First-principles data

| Crystal | Symmetry | Case | Functional | Result |
|---|---|---|---|---|
| Sc3CrO6 | R-3 | - | revPBE+D3 | volume 11.3 Å³/atom |
| K₂CuGa₃Se₆ | C2/c | structure from r2SCAN with the rVV10 vdW correction | CAM-B3LYP | calculated least direct gap 4.96 eV |